Computed values

transition-state theory on HSE06-D3(BJ)//r²SCAN+rVV10 with a ωB97M-V cluster correction gives the etch step (*O)2SiF2 + HCl(g) + NH3(g) → (*O)SiClF2 + *OH + NH3(g) (HCl breaking the Si-O back bond, with NH3 as the proton's relay; once the site has reacted with 1 HF) on α-cristobalite SiO2(101) with 4.9 single silanols per nm² (1.63 nm² cell) (remark: r2SCAN+rVV10 missed its lab check on barriers; a higher saddle may lie on the way; a proton is already shared or passed in the adsorbed state; the products lie above the transition state; the saddle covers only a later part of the step) a base-10 logarithm of the first-order rate constant in s⁻¹ for reaction of the adsorbed reactant at 25 °C of -10.5, a base-10 logarithm of the first-order rate constant in s⁻¹ for reaction of the adsorbed reactant at 250 °C of -0.6 and a base-10 logarithm of the first-order rate constant in s⁻¹ for reaction of the adsorbed reactant at 600 °C of 4.7.